DFT results

Cs1 Ge1 I3 in P4/mbm, #127 by revPBE+D3(BJ) -> ΔEf -1.35 eV per atom
hafnium aluminum titanium carbide (Hf2AlTiC4) in Pmmm, #47, neutral Hf vacancy, 32-atom cell by PBEsol+SOC -> electronic density of states near the Fermi level (within about 0.4 eV) 0.339 states/eV per atom